DFT results

Within r2SCAN meta-GGA, the (210) surface of Ta4Ni3PtB4 in Pm (no spin) is found to have a γ$_{surf}$ of 2.84 J/m^2.
the (112) CaLa$_2$Te$_4$ surface in I$\bar{4}$2d, No. 122 was studied in r2SCAN meta-GGA, where its γ$_{surf}$ equals 0.45 J/m^2.
Within r2SCAN+rVV10, the (21$\bar{3}$1) In$_7$P$_5$S$_3$ surface in R3m, No. 160 is found to have a γ$_{surf}$ of 0.81 J/m^2.
Within r2SCAN+rVV10, the (100) surface of K2HgTe2 in I-42d is found to have a γ$_{surf}$ of 0.33 J/m^2.
Within r2SCAN meta-GGA, the (001) TiTa$_2$ON$_4$ surface in Pmma, No. 51 is found to have a γ$_{surf}$ of 0.98 J/m^2.
the (100) Ta$_4$Mn$_5$CoAl$_2$ surface in P$\bar{4}$m2, No. 115 was studied in r2SCAN meta-GGA, where its γ$_{surf}$ equals 2.38 J/m^2.
the (310) BaFe$_2$S$_4$ surface in P4/nbm, No. 125 was studied in r2SCAN meta-GGA, where its γ$_{surf}$ equals 0.41 J/m^2.
the (10$\bar{1}$) LiLa$_3$HfTiO$_9$ surface in Pc, No. 7 was studied in r2SCAN meta-GGA, where its γ$_{surf}$ equals 1.17 J/m^2.
the (201) La$_3$Mg$_4$Sb$_5$O$_{21}$ surface in P1, No. 1 was studied in r2SCAN meta-GGA (remark: may be polar), where its γ$_{surf}$ equals 1.41 J/m^2.
The (107) surface of MnZn2 in I4/mmm was studied in r2SCAN meta-GGA, where its γ$_{surf}$ equals 1.30 J/m^2.
the (211) NaIn$_3$ surface in Pnma, No. 62 was studied in r2SCAN meta-GGA, where its γ$_{surf}$ equals 0.41 J/m^2.
the (100) B1 scandium mononitride surface was studied in r2SCAN meta-GGA, where its γ$_{surf}$ equals 1.36 J/m^2.